When vanadium on W's site in free-standing monolayer WS2 (2H) under 4% biaxial tension is calculated with HSE06 (remark: a hybrid suits the metal reservoir poorly; not checked against measurements), the E_form (neutral) relative to body-centered cubic V and W is -0.26 eV.

We ran HSE06 on Mn on W's site in free-standing monolayer 2H-WSe2 (remark: a hybrid suits the metal reservoir poorly; not checked against measurements) and found that its formation energy when neutral (from α-Mn and bcc W) is 2.01 eV.